DFT results

Calculations on Al at the (11-21)[1-100] symmetric tilt grain boundary in hcp Ru (1.19 solute atoms per nm²) with r²SCAN (remark: this method missed its lab check) yield a segregation energy from its most stable site in bulk Ru (negative if bound) (most stable site) of -0.57 eV.